Calculated properties

crystal	symmetry	case	theory	remark	result
reactant complex of the gas-phase oxidative addition Rh(hfac)(CO) + N2H4 → Rh(hfac)(NH2)2(CO)	-	singlet; hfac: hexafluoroacetylacetonate	ωB97X-D3(BJ)	-	length of the N-N bond cleaved in the reaction 1.45 Å; Mayer index for the N–N bond that undergoes scission 1.05; Rh–N distance for the shorter bond formed in the reaction 2.06 Å; Mayer bond order (MBO) of the shorter Rh–N bond made in the reaction 0.60; Rh-N distance, longer of the reaction's new bonds 2.99 Å; Mayer bond order of the longer Rh-N bond formed in the reaction 0.04
α-alumina	No. 167	ruthenium interstitial defect (Ru_i), charge +3, spin 1/2, about C1 symmetry, nucleus: O with 3 Al at 1.86 to 2.08 Å and 1 Ru at 1.93 Å, 1.93 Å from the atom with the most spin	r2SCAN on HSE06 geometries	-	¹⁷O quadrupolar coupling constant CQ 4.17 MHz; atomic spin population (Voronoi partitioning) 0.043 electrons
parallel-plate capacitor of wurtzite-type Al0.67Sc0.33N(0001) with both Pd(110) plates grounded	-	thickness 8 cation planes, cation-ordered alloy (zigzag chains of the less abundant cation), fcc-Pd strained in plane to the ferroelectric, atomically sharp interfaces, monodomain	TASK on r2SCAN+rVV10 geometries	the same calculation in r2SCAN+rVV10 missed its lab check; the electrode is strained by up to 5.6%; an electrode reconstructed; includes any change in the interface's bonding	change in electron Schottky barrier height on polarization reversal (P away from minus toward the electrode) 0.88 eV
Mo(acac)3* → Mo(CH3C(O)CC(CH3)O)(acac)2* + H* on Si-modified Mo(110) (Si coverage 11.4 nm⁻²)	-	1.75 nm² cell, acac: acetylacetonate	r2SCAN+rVV10//rev-vdW-DF2	the same calculation in rev-vdW-DF2 missed its lab check on clean surfaces' barriers	activation energy from the adsorbed reactant 0.88 eV; transition-state level on the energy profile, with the gas-phase reactant as zero -1.19 eV
gas-phase dissociative electron attachment e⁻ + Ni(MeCp)F → Ni(MeCp) + F⁻	-	-	CCSD(T)//ωB97X-D3(BJ)	not checked against measurements	Eth (thermochemical, 0 K) 1.95 eV
gas-phase reaction CH2CNCCH → CHCNC + CH2	-	-	a collision-limit estimate on r2SCAN-D4//PBE0-D3(BJ) with Lindemann falloff	not checked against measurements; the products need a change of spin	decadic logarithm of the maximum rate coefficient in s⁻¹ at 300 °C in 100 Pa of N2 -18.6
short-circuited Pt(111)/Hf0.5Zr0.5O2(111)/Pt(111) capacitor with the film in the ferroelectric Pca2_1 phase	-	6 cation planes thick, ordered alloy, fcc Pt strained to fit the film, abrupt single-domain model, polarization counted from cubic fluorite, polarized from bottom to top, with one O vacancy just above cation plane 5 from the bottom (by its place in the cubic fluorite), on a site that is fourfold in the bulk, one per 45 Å², neutral cell, planes counted from the interface that the polarization points away from	r2SCAN+rVV10	not checked against measurements; an electrode reconstructed	cation ⟨q_Bader⟩ in cation layer 1 2.62 e; cation ⟨q_Bader⟩ in cation layer 2 2.67 e; cation ⟨q_Bader⟩ in cation layer 3 2.67 e; cation ⟨q_Bader⟩ in cation layer 4 2.67 e; cation ⟨q_Bader⟩ in cation layer 5 2.63 e; cation ⟨q_Bader⟩ in cation layer 6 2.52 e
hydroxylated bixbyite In2O3(111) (3.4 bridging OH nm⁻²)	-	reaction O-H* + InCl3 → O-InCl2* + HCl (first ligand exchange), periodic surface cell, 1.78 nm²	ωB97M-V//r2SCAN+rVV10	r2SCAN+rVV10 missed its lab check on barriers; a barrierless path may exist; a higher saddle may lie on the way; the saddle may be that of another motion	energy barrier measured from the adsorbed state 1.79 eV; apparent activation energy (TS relative to the separated reactants) -0.95 eV; energetic span δE, max(Ej − Ei) with state j after state i, desorption included 2.26 eV
ruthenium monosilicide	No. 221	sheared along [-1-11] on (112), cell otherwise free to relax	r²SCAN	past the first instability in r2SCAN	minimum phonon frequency over q-points commensurate with a small supercell at a shear strain of 17.5% (excluding acoustic modes at Γ, imaginary given as negative) -1.33 THz
IrO2	P42/mnm	Na migration by the interstitial mechanism	PBEsol on r2SCAN geometries	not checked against measurements	migration energy along [001] 0.22 eV; upper bound on the migration barrier for three-dimensional diffusion 3.19 eV; formation energy of the highest transition state for Na migration, referenced to bulk Na 1.75 eV
adsorbed SiCl4 on Si-terminated Mo3Si(110) carrying 4.4 pre-adsorbed Cl per nm²	-	cell cross-section 1.35 nm^2	rev-vdW-DF2	-	net adsorbate charge (Bader partitioning of the electron density) -0.02 e; change in work function due to adsorption -0.43 eV; harmonic ν_max of the adsorbate 598 1/cm
Pb2ZrTiO6	R3m	Fe on Zr's site	HSE	-	nearest-neighbour distance dNN of Fe (neighbour: O), charge -3 1.97 Å; off-center displacement of Fe (charge state -3) 0.04 Å; nearest-neighbour distance dNN of Fe (neighbour: O), charge -4 2.02 Å; off-center displacement of Fe (charge state -4) 0.13 Å